DFT results

We ran r2SCAN+rVV10 on the etch step (*O)3SiCl + HCl(g) → (*O)2SiCl2 + *OH (HCl breaking the Si-O back bond) on (101) surface of α-cristobalite SiO2 with a single-silanol density of 4.9 nm⁻² (1.63 nm² supercell) and found that its change in outward dipole moment per cell from the initial surface to the adsorbed products is -0.03 e Å.
We ran r2SCAN+rVV10 on the etch step (*N)2(*NH)HfF + HF(g) + H2O(g) → (*N)2HfF2···*NH2 + H2O(g) (HF adding across the Hf-N back bond (to *NH), with H2O as the proton's relay; Hf in place of the reacting Si atom; the site also has a dative bond to *NH) on β-Si3N4(0001) with a mixed termination of 6.0 NH2 nm⁻² and 6.0 NH nm⁻² (1.50 nm² supercell) and found that its change in supercell dipole along the outward surface normal, from the pre-reaction surface to the post-reaction surface free of gaseous products is -0.15 e Å.
When the etch step (*Si)CF3 + HF(g) → *SiF + CHF3(g) (HF breaking the last C-Si back bond; once the site has reacted with 2 F2; C in place of the reacting Si atom) on Si(100)-(2×1), with one F on each dimer atom (1.18 nm² cell) is calculated with r2SCAN+rVV10 (remark: may include the relief of strain in an etched pit), the change in supercell dipole along the outward surface normal, from the pre-reaction surface to the post-reaction surface free of gaseous products is 0.00 e Å.
When the etch step HBr(g) → Br (on 1 Ga) + H (on 1 As) (HBr splitting its H-Br bond, starting over Ga and As) on bare (110) surface of GaAs (1.35 nm² supercell) is calculated with r2SCAN+rVV10, the change in outward dipole moment per cell from the initial surface to the adsorbed products is -0.21 e Å.